Calculations on an O atom (bonded to 2 In, 1 Ga and 1 Zn; 2.91 Å from the defect) at interstitial H (charge -1; as H on metal; nearest metals Zn at 1.7 Å, In at 2.1 Å, Zn at 2.9 Å, Ga at 3.0 Å and In at 3.2 Å) in a-InGaZnO$_4$ with HSE06 on r²SCAN geometries (remark: such values missed their lab check; a learned potential made the glass; usually not the lowest form at this charge; includes a lasting rearrangement of the glass) yield a C_Q (e²qQ/h) of ¹⁷O of -1.50 MHz.